DFT results

LiNbIr6 [Fm-3m] by time-dependent r2SCAN → energy loss at the strongest EEL peak by time-dependent density functional theory 29.8 eV
WRuOs [Cmcm] by time-dependent LDA → energy loss at the strongest EEL peak by time-dependent density functional theory 28.5 eV
Pt2B [P42/mnm] by time-dependent r2SCAN → energy loss at the strongest EEL peak by time-dependent density functional theory 29.8 eV
Be2Si8C9 [P3m1] by time-dependent r2SCAN → energy loss at the strongest EEL peak by time-dependent density functional theory 22.5 eV
Al₃BC [Pnma, orthorhombic] by time-dependent r2SCAN → energy loss at the strongest EEL peak by time-dependent density functional theory 18.6 eV
intermetallic Re₁₄RuOs [Amm2, orthorhombic] by time-dependent r2SCAN → energy loss at the strongest EEL peak by time-dependent density functional theory 28.8 eV
vanadium osmium carbide (V₂Os₇C) [P6₃/mmc, hexagonal] by time-dependent r2SCAN → energy loss at the strongest EEL peak by time-dependent density functional theory 30.2 eV
Cu₄ZnFeGe₂S₈ [Amm2, orthorhombic] by time-dependent r2SCAN → energy loss at the strongest EEL peak by time-dependent density functional theory 19.7 eV
LiSiB₃ [R-3m, rhombohedral] by time-dependent r2SCAN → energy loss at the strongest EEL peak by time-dependent density functional theory 18.9 eV
AlBS₃ [C2/m, monoclinic] by time-dependent r2SCAN → energy loss at the strongest EEL peak by time-dependent density functional theory 19.3 eV
beryllium sulfide (BeS₃) [I-43m, cubic] by time-dependent r2SCAN → energy loss at the strongest EEL peak by time-dependent density functional theory 20.4 eV
zinc-blende AlP [F-43m, cubic] by time-dependent r2SCAN → energy loss at the strongest EEL peak by time-dependent density functional theory 16.7 eV